Simulation summary

Formula; Case; Method; Remark; Result
amorphous SiN:H network in which H makes up 20% of the atoms (Si₄₄N₆₂H₂₆ cell); one NH3 molecule, at one cell's bottleneck, in a ring of 9 Si and 9 N atoms, centred 1.7 Å from the nearest atom of the undisturbed glass, closest contact N to H 1.66 Å, at the transition state; r2SCAN+rVV10; "the glass is a bond-switching model; for the intact gas, which may also react with the glass"; "harmonic vibrational frequency of the guest's 7th highest mode with the glass atoms frozen 630 cm⁻¹; harmonic vibrational frequency of the guest's 8th highest mode with the glass atoms frozen 420 cm⁻¹; harmonic vibrational frequency of the guest's 9th highest mode with the glass atoms frozen 400 cm⁻¹; harmonic vibrational frequency of the guest's 10th highest mode with the glass atoms frozen 360 cm⁻¹; harmonic vibrational frequency of the guest's 11th highest mode with the glass atoms frozen 280 cm⁻¹"
Al₂O₃ with an amorphous structure; one N2 molecule, at one cell's lowest site, centred 2.35 Å from the nearest atom of the undisturbed glass, closest contact N to Al 2.20 Å, at rest; r2SCAN+rVV10; "a learned potential made the glass; for the intact gas, which may also react with the glass"; "maximum guest harmonic frequency in the frozen-host approximation 2470 cm⁻¹; 2nd highest harmonic eigenfrequency of the guest with the glass immobilised 380 cm⁻¹; 3rd highest harmonic frequency from the guest-only partial Hessian 260 cm⁻¹; harmonic vibrational frequency of the guest's 4th highest mode with the glass atoms frozen 230 cm⁻¹; harmonic vibrational frequency of the guest's 5th highest mode with the glass atoms frozen 220 cm⁻¹; harmonic vibrational frequency of the guest's 6th highest mode with the glass atoms frozen 170 cm⁻¹"
amorphous SiO₂ structure of typical density obtained via bond-switching moves; one H2 molecule, at one cell's lowest site, centred 2.99 Å from the nearest atom of the undisturbed glass, closest contact H to O 2.64 Å, at rest; r2SCAN+rVV10; the glass is a bond-switching model; "maximum guest harmonic frequency in the frozen-host approximation 4350 cm⁻¹; 2nd highest harmonic eigenfrequency of the guest with the glass immobilised 240 cm⁻¹; 3rd highest harmonic frequency from the guest-only partial Hessian 230 cm⁻¹; harmonic vibrational frequency of the guest's 4th highest mode with the glass atoms frozen 210 cm⁻¹; harmonic vibrational frequency of the guest's 5th highest mode with the glass atoms frozen 170 cm⁻¹; harmonic vibrational frequency of the guest's 6th highest mode with the glass atoms frozen 130 cm⁻¹"
amorphous sp² network of BN; one Ar atom, at one cell's bottleneck, in a ring of 8 B and 8 N atoms, centred 1.28 Å from the nearest atom of the undisturbed glass, closest contact Ar to B 2.43 Å, at the transition state; r2SCAN+rVV10; "the glass is a bond-switching model; bonds of the glass change"; "maximum guest harmonic frequency in the frozen-host approximation 290 cm⁻¹; 2nd highest harmonic eigenfrequency of the guest with the glass immobilised 230 cm⁻¹"
amorphous SiCN:H with a hydrogen content of 21 at.% (simulation cell Si₄₆N₃₂C₂₆H₂₈); one CH4 molecule, at one cell's lowest site, centred 1.74 Å from the nearest atom of the undisturbed glass, closest contact H to H 2.13 Å, at rest; r2SCAN+rVV10; "the glass is a bond-switching model; bonds of the glass change; for the intact gas, which may also react with the glass; counted from a lower form of the glass"; "harmonic vibrational frequency of the guest's 13th highest mode with the glass atoms frozen 150 cm⁻¹; harmonic vibrational frequency of the guest's 14th highest mode with the glass atoms frozen 110 cm⁻¹; harmonic vibrational frequency of the guest's 15th highest mode with the glass atoms frozen 90 cm⁻¹"
amorphous Si4O5N2; one CO2 molecule, at one cell's bottleneck, in a ring of 6 Si, 1 N and 5 O atoms, centred 1.97 Å from the nearest atom of the undisturbed glass, closest contact C to O 2.43 Å, at the transition state; r2SCAN+rVV10; "a learned potential made the glass; for the intact gas, which may also react with the glass"; "harmonic vibrational frequency of the guest's 7th highest mode with the glass atoms frozen 220 cm⁻¹; harmonic vibrational frequency of the guest's 8th highest mode with the glass atoms frozen 160 cm⁻¹"
Si₃N₄ with an amorphous structure; one H2 molecule, at one cell's lowest site, centred 2.46 Å from the nearest atom of the undisturbed glass, closest contact H to N 2.21 Å, at rest; r2SCAN+rVV10; "a learned potential made the glass; for the intact gas, which may also react with the glass"; "maximum guest harmonic frequency in the frozen-host approximation 4290 cm⁻¹; 2nd highest harmonic eigenfrequency of the guest with the glass immobilised 620 cm⁻¹; 3rd highest harmonic frequency from the guest-only partial Hessian 560 cm⁻¹; harmonic vibrational frequency of the guest's 4th highest mode with the glass atoms frozen 530 cm⁻¹; harmonic vibrational frequency of the guest's 5th highest mode with the glass atoms frozen 400 cm⁻¹; harmonic vibrational frequency of the guest's 6th highest mode with the glass atoms frozen 260 cm⁻¹"
fluorinated silicate glass (SiOF) containing 7 at.% F (Si₃₆F₈O₆₈ cell); one Cl2 molecule, at one cell's lowest site, centred 3.38 Å from the nearest atom of the undisturbed glass, closest contact Cl to F 2.82 Å, at rest; r2SCAN+rVV10; the glass is a bond-switching model; "maximum guest harmonic frequency in the frozen-host approximation 550 cm⁻¹; 2nd highest harmonic eigenfrequency of the guest with the glass immobilised 70 cm⁻¹; 3rd highest harmonic frequency from the guest-only partial Hessian 60 cm⁻¹; harmonic vibrational frequency of the guest's 4th highest mode with the glass atoms frozen 50 cm⁻¹; harmonic vibrational frequency of the guest's 5th highest mode with the glass atoms frozen 40 cm⁻¹; harmonic vibrational frequency of the guest's 6th highest mode with the glass atoms frozen 30 cm⁻¹"
SiOCN (amorphous, 11 at% H, model formula Si₄₀O₄₀N₁₈C₁₀H₁₄); one CH4 molecule, at one cell's bottleneck, in a ring of 7 Si, 2 N and 5 O atoms, centred 1.83 Å from the nearest atom of the undisturbed glass, closest contact H to O 1.96 Å, at the transition state; r2SCAN+rVV10; the glass is a bond-switching model; "harmonic vibrational frequency of the guest's 7th highest mode with the glass atoms frozen 1390 cm⁻¹; harmonic vibrational frequency of the guest's 8th highest mode with the glass atoms frozen 1360 cm⁻¹; harmonic vibrational frequency of the guest's 9th highest mode with the glass atoms frozen 1340 cm⁻¹; harmonic vibrational frequency of the guest's 10th highest mode with the glass atoms frozen 680 cm⁻¹; harmonic vibrational frequency of the guest's 11th highest mode with the glass atoms frozen 610 cm⁻¹; harmonic vibrational frequency of the guest's 12th highest mode with the glass atoms frozen 440 cm⁻¹"
organosilicate glass (SiCOH) with two methyl groups to three Si (modelled as Si27C18O45H54); one Ne atom, at one cell's bottleneck, centred 1.91 Å from the nearest atom of the undisturbed glass, closest contact Ne to H 2.45 Å, at the transition state; r2SCAN+rVV10; "the glass is a bond-switching model; a lower path may be missing"; "maximum guest harmonic frequency in the frozen-host approximation 130 cm⁻¹; 2nd highest harmonic eigenfrequency of the guest with the glass immobilised 70 cm⁻¹"
TiO₂ with an amorphous structure; one Ar atom, at one cell's bottleneck, in a ring of 5 Ti and 5 O atoms, centred 1.36 Å from the nearest atom of the undisturbed glass, closest contact Ar to O 2.40 Å, at the transition state; r2SCAN+rVV10; a learned potential made the glass; "maximum guest harmonic frequency in the frozen-host approximation 320 cm⁻¹; 2nd highest harmonic eigenfrequency of the guest with the glass immobilised 220 cm⁻¹"
borophosphosilicate glass with a 3:2:14 molar ratio of boron to phosphorus to silicon (model composition Si₂₈B₆P₄O₇₅); one NH3 molecule, at one cell's lowest site, centred 2.17 Å from the nearest atom of the undisturbed glass, closest contact N to B 1.67 Å, at rest; r2SCAN+rVV10; the glass is a bond-switching model; "maximum guest harmonic frequency in the frozen-host approximation 3520 cm⁻¹; 2nd highest harmonic eigenfrequency of the guest with the glass immobilised 3500 cm⁻¹; 3rd highest harmonic frequency from the guest-only partial Hessian 3400 cm⁻¹; harmonic vibrational frequency of the guest's 4th highest mode with the glass atoms frozen 1620 cm⁻¹; harmonic vibrational frequency of the guest's 5th highest mode with the glass atoms frozen 1620 cm⁻¹; harmonic vibrational frequency of the guest's 6th highest mode with the glass atoms frozen 1330 cm⁻¹"
amorphous SiO₂ network averaging 1/6 OH group per Si atom (model stoichiometry Si₃₆O₇₅H₆); one CH4 molecule, at one cell's bottleneck, in a ring of 10 Si and 10 O atoms, centred 2.37 Å from the nearest atom of the undisturbed glass, closest contact H to O 2.02 Å, at the transition state; r2SCAN+rVV10; the glass is a bond-switching model; "maximum guest harmonic frequency in the frozen-host approximation 3260 cm⁻¹; 2nd highest harmonic eigenfrequency of the guest with the glass immobilised 3190 cm⁻¹; 3rd highest harmonic frequency from the guest-only partial Hessian 3180 cm⁻¹; harmonic vibrational frequency of the guest's 4th highest mode with the glass atoms frozen 3070 cm⁻¹; harmonic vibrational frequency of the guest's 5th highest mode with the glass atoms frozen 1570 cm⁻¹; harmonic vibrational frequency of the guest's 6th highest mode with the glass atoms frozen 1560 cm⁻¹"
hydrogenated amorphous silicon carbide (a-SiC:H, 42 at.% H, Si₄₀C₄₄H₆₀ cell); one CH4 molecule, at one cell's lowest site, centred 2.35 Å from the nearest atom of the undisturbed glass, closest contact H to H 1.90 Å, at rest; r2SCAN+rVV10; the glass is a bond-switching model; "maximum guest harmonic frequency in the frozen-host approximation 3160 cm⁻¹; 2nd highest harmonic eigenfrequency of the guest with the glass immobilised 3140 cm⁻¹; 3rd highest harmonic frequency from the guest-only partial Hessian 3120 cm⁻¹; harmonic vibrational frequency of the guest's 4th highest mode with the glass atoms frozen 3000 cm⁻¹; harmonic vibrational frequency of the guest's 5th highest mode with the glass atoms frozen 1540 cm⁻¹; harmonic vibrational frequency of the guest's 6th highest mode with the glass atoms frozen 1530 cm⁻¹"
Sc₂O₃ with an amorphous structure; one H2O molecule, at one cell's lowest site, centred 1.94 Å from the nearest atom of the undisturbed glass, closest contact H to O 1.26 Å, at rest; r2SCAN+rVV10; "a learned potential made the glass; bonds of the glass change; for the intact gas, which may also react with the glass"; "maximum guest harmonic frequency in the frozen-host approximation 2960 cm⁻¹; 2nd highest harmonic eigenfrequency of the guest with the glass immobilised 1590 cm⁻¹; 3rd highest harmonic frequency from the guest-only partial Hessian 1300 cm⁻¹; harmonic vibrational frequency of the guest's 4th highest mode with the glass atoms frozen 1240 cm⁻¹; harmonic vibrational frequency of the guest's 5th highest mode with the glass atoms frozen 1110 cm⁻¹; harmonic vibrational frequency of the guest's 6th highest mode with the glass atoms frozen 1020 cm⁻¹"
HfSiO₄ with an amorphous structure; one Ne atom, at one cell's lowest site, centred 2.7 Å from the nearest atom of the undisturbed glass, closest contact Ne to O 2.73 Å, at rest; r2SCAN+rVV10; a learned potential made the glass; "maximum guest harmonic frequency in the frozen-host approximation 130 cm⁻¹; 2nd highest harmonic eigenfrequency of the guest with the glass immobilised 70 cm⁻¹; 3rd highest harmonic frequency from the guest-only partial Hessian 40 cm⁻¹"
amorphous SiCN:H with a hydrogen content of 39 at.% (simulation cell Si₃₆N₂₂C₂₈H₅₄); one CO2 molecule, at one cell's lowest site, centred 2.84 Å from the nearest atom of the undisturbed glass, closest contact O to H 2.66 Å, at rest; r2SCAN+rVV10; "the glass is a bond-switching model; for the intact gas, which may also react with the glass"; "maximum guest harmonic frequency in the frozen-host approximation 2400 cm⁻¹; 2nd highest harmonic eigenfrequency of the guest with the glass immobilised 1350 cm⁻¹; 3rd highest harmonic frequency from the guest-only partial Hessian 640 cm⁻¹; harmonic vibrational frequency of the guest's 4th highest mode with the glass atoms frozen 640 cm⁻¹; harmonic vibrational frequency of the guest's 5th highest mode with the glass atoms frozen 60 cm⁻¹; harmonic vibrational frequency of the guest's 6th highest mode with the glass atoms frozen 60 cm⁻¹"
ZrO₂ with an amorphous structure; one N2 molecule, at one cell's bottleneck, in a ring of 4 Zr and 4 O atoms, centred 1.52 Å from the nearest atom of the undisturbed glass, closest contact N to O 2.05 Å, at the transition state; r2SCAN+rVV10; "a learned potential made the glass; for the intact gas, which may also react with the glass; a lower path may be missing"; "maximum guest harmonic frequency in the frozen-host approximation 2200 cm⁻¹; 2nd highest harmonic eigenfrequency of the guest with the glass immobilised 490 cm⁻¹; 3rd highest harmonic frequency from the guest-only partial Hessian 450 cm⁻¹; harmonic vibrational frequency of the guest's 4th highest mode with the glass atoms frozen 440 cm⁻¹; harmonic vibrational frequency of the guest's 5th highest mode with the glass atoms frozen 310 cm⁻¹"
amorphous organosilica (SiCOH) with a quarter of its siloxane linkages replaced by Si-CH₂-Si (represented by Si₃₂C₁₆O₄₈H₃₂); one H2O molecule, at one cell's bottleneck, centred 1.75 Å from the nearest atom of the undisturbed glass, closest contact H to O 1.89 Å, at the transition state; r2SCAN+rVV10; the glass is a bond-switching model; "harmonic vibrational frequency of the guest's 7th highest mode with the glass atoms frozen 240 cm⁻¹; harmonic vibrational frequency of the guest's 8th highest mode with the glass atoms frozen 130 cm⁻¹"
Si₂N₂O with an amorphous structure; one Ne atom, at one cell's lowest site, centred 2.45 Å from the nearest atom of the undisturbed glass, closest contact Ne to O 2.51 Å, at rest; r2SCAN+rVV10; a learned potential made the glass; "maximum guest harmonic frequency in the frozen-host approximation 210 cm⁻¹; 2nd highest harmonic eigenfrequency of the guest with the glass immobilised 150 cm⁻¹; 3rd highest harmonic frequency from the guest-only partial Hessian 70 cm⁻¹"
low-k organosilicate glass (SiCOH) with a 1:3 CH3:Si ratio (Si₃₀C₁₀O₅₅H₃₀ supercell); one Kr atom, at one cell's lowest site, centred 2.74 Å from the nearest atom of the undisturbed glass, closest contact Kr to H 3.02 Å, at rest; r2SCAN+rVV10; the glass is a bond-switching model; "maximum guest harmonic frequency in the frozen-host approximation 50 cm⁻¹; 2nd highest harmonic eigenfrequency of the guest with the glass immobilised 40 cm⁻¹; 3rd highest harmonic frequency from the guest-only partial Hessian 20 cm⁻¹"
amorphous GeS2; one He atom, at one cell's bottleneck, centred 2.38 Å from the nearest atom of the undisturbed glass, closest contact He to S 2.63 Å, at the transition state; r2SCAN+rVV10; "a learned potential made the glass; a lower path may be missing"; "maximum guest harmonic frequency in the frozen-host approximation 370 cm⁻¹; 2nd highest harmonic eigenfrequency of the guest with the glass immobilised 140 cm⁻¹"
non-crystalline silicon oxycarbide containing 9 atom % C but no H (simulation cell Si₄₂C₁₀O₆₄); one HCl molecule, at one cell's bottleneck, in a ring of 9 Si and 9 O atoms, centred 2.43 Å from the nearest atom of the undisturbed glass, closest contact H to O 2.16 Å, at the transition state; r2SCAN+rVV10; "the glass is a bond-switching model; for the intact gas, which may also react with the glass; the top is approximate, as no saddle converged"; "maximum guest harmonic frequency in the frozen-host approximation 2920 cm⁻¹; 2nd highest harmonic eigenfrequency of the guest with the glass immobilised 510 cm⁻¹; 3rd highest harmonic frequency from the guest-only partial Hessian 280 cm⁻¹; harmonic vibrational frequency of the guest's 4th highest mode with the glass atoms frozen 210 cm⁻¹; harmonic vibrational frequency of the guest's 5th highest mode with the glass atoms frozen 170 cm⁻¹"
Si₂₂C₂₂O₃₃H₆₆ supercell representing low-k OSG (SiCOH) with one terminal methyl per Si; one HF molecule, at one cell's bottleneck, centred 1.59 Å from the nearest atom of the undisturbed glass, closest contact H to H 1.98 Å, at the transition state; r2SCAN+rVV10; the glass is a bond-switching model; "maximum guest harmonic frequency in the frozen-host approximation 3960 cm⁻¹; 2nd highest harmonic eigenfrequency of the guest with the glass immobilised 340 cm⁻¹; 3rd highest harmonic frequency from the guest-only partial Hessian 160 cm⁻¹; harmonic vibrational frequency of the guest's 4th highest mode with the glass atoms frozen 110 cm⁻¹; harmonic vibrational frequency of the guest's 5th highest mode with the glass atoms frozen 70 cm⁻¹"
Ta₂O₅ with an amorphous structure; one Ar atom, at one cell's lowest site, centred 2.51 Å from the nearest atom of the undisturbed glass, closest contact Ar to O 2.74 Å, at rest; r2SCAN+rVV10; a learned potential made the glass; "maximum guest harmonic frequency in the frozen-host approximation 180 cm⁻¹; 2nd highest harmonic eigenfrequency of the guest with the glass immobilised 140 cm⁻¹; 3rd highest harmonic frequency from the guest-only partial Hessian 90 cm⁻¹"
amorphous hydrogenated silicon with 10 at.% hydrogen content (simulated as H₁₂Si₁₀₈); one CH4 molecule, at one cell's lowest site, centred 2.86 Å from the nearest atom of the undisturbed glass, closest contact H to Si 2.41 Å, at rest; r2SCAN+rVV10; a learned potential made the glass; "harmonic vibrational frequency of the guest's 13th highest mode with the glass atoms frozen 270 cm⁻¹; harmonic vibrational frequency of the guest's 14th highest mode with the glass atoms frozen 210 cm⁻¹; harmonic vibrational frequency of the guest's 15th highest mode with the glass atoms frozen 150 cm⁻¹"
SiBCN (amorphous, 8 at% H, model formula Si₂₈B₂₄N₅₄C₈H₁₀); one CO2 molecule, at one cell's bottleneck, in a ring of 5 Si, 4 B, 1 C and 8 N atoms, centred 1.32 Å from the nearest atom of the undisturbed glass, closest contact O to H 2.04 Å, at the transition state; r2SCAN+rVV10; "the glass is a bond-switching model; for the intact gas, which may also react with the glass"; "maximum guest harmonic frequency in the frozen-host approximation 2390 cm⁻¹; 2nd highest harmonic eigenfrequency of the guest with the glass immobilised 1340 cm⁻¹; 3rd highest harmonic frequency from the guest-only partial Hessian 610 cm⁻¹; harmonic vibrational frequency of the guest's 4th highest mode with the glass atoms frozen 550 cm⁻¹; harmonic vibrational frequency of the guest's 5th highest mode with the glass atoms frozen 250 cm⁻¹; harmonic vibrational frequency of the guest's 6th highest mode with the glass atoms frozen 230 cm⁻¹"
a-C:H with a hydrogen content of 36 at.% (simulation cell C₉₆H₅₄); one Cl2 molecule, at one cell's lowest site, centred 1.66 Å from the nearest atom of the undisturbed glass, closest contact Cl to H 1.93 Å, at rest; r2SCAN+rVV10; "the glass is a bond-switching model; for the intact gas, which may also react with the glass"; "maximum guest harmonic frequency in the frozen-host approximation 500 cm⁻¹; 2nd highest harmonic eigenfrequency of the guest with the glass immobilised 360 cm⁻¹; 3rd highest harmonic frequency from the guest-only partial Hessian 240 cm⁻¹; harmonic vibrational frequency of the guest's 4th highest mode with the glass atoms frozen 220 cm⁻¹; harmonic vibrational frequency of the guest's 5th highest mode with the glass atoms frozen 190 cm⁻¹; harmonic vibrational frequency of the guest's 6th highest mode with the glass atoms frozen 140 cm⁻¹"
phosphosilicate glass (P/Si molar ratio 0.125, simulated as Si₃₂P₄O₇₄); one NH3 molecule, at one cell's bottleneck, in a ring of 7 Si and 7 O atoms, centred 2.44 Å from the nearest atom of the undisturbed glass, closest contact H to O 2.03 Å, at the transition state; r2SCAN+rVV10; the glass is a bond-switching model; "harmonic vibrational frequency of the guest's 7th highest mode with the glass atoms frozen 440 cm⁻¹; harmonic vibrational frequency of the guest's 8th highest mode with the glass atoms frozen 350 cm⁻¹; harmonic vibrational frequency of the guest's 9th highest mode with the glass atoms frozen 310 cm⁻¹; harmonic vibrational frequency of the guest's 10th highest mode with the glass atoms frozen 270 cm⁻¹; harmonic vibrational frequency of the guest's 11th highest mode with the glass atoms frozen 250 cm⁻¹"
a-SiO_x with x = 1.75 (simulation cell: Si₄₀O₇₀); one Ar atom, at one cell's bottleneck, in a ring of 7 Si and 7 O atoms, centred 1.89 Å from the nearest atom of the undisturbed glass, closest contact Ar to O 2.57 Å, at the transition state; r2SCAN+rVV10; the glass is a bond-switching model; "maximum guest harmonic frequency in the frozen-host approximation 260 cm⁻¹; 2nd highest harmonic eigenfrequency of the guest with the glass immobilised 150 cm⁻¹"
AlN with an amorphous structure; one Ne atom, at one cell's lowest site, centred 2.47 Å from the nearest atom of the undisturbed glass, closest contact Ne to Al 2.52 Å, at rest; r2SCAN+rVV10; a learned potential made the glass; "maximum guest harmonic frequency in the frozen-host approximation 220 cm⁻¹; 2nd highest harmonic eigenfrequency of the guest with the glass immobilised 190 cm⁻¹; 3rd highest harmonic frequency from the guest-only partial Hessian 140 cm⁻¹"
Si₅₂N₅₆H₁₆ model of Si-rich a-SiN:H with 13% hydrogen content; one H2O molecule, at one cell's lowest site, centred 2.13 Å from the nearest atom of the undisturbed glass, closest contact H to H 1.71 Å, at rest; r2SCAN+rVV10; "the glass is a bond-switching model; for the intact gas, which may also react with the glass"; "maximum guest harmonic frequency in the frozen-host approximation 3680 cm⁻¹; 2nd highest harmonic eigenfrequency of the guest with the glass immobilised 3480 cm⁻¹; 3rd highest harmonic frequency from the guest-only partial Hessian 1620 cm⁻¹; harmonic vibrational frequency of the guest's 4th highest mode with the glass atoms frozen 630 cm⁻¹; harmonic vibrational frequency of the guest's 5th highest mode with the glass atoms frozen 460 cm⁻¹; harmonic vibrational frequency of the guest's 6th highest mode with the glass atoms frozen 380 cm⁻¹"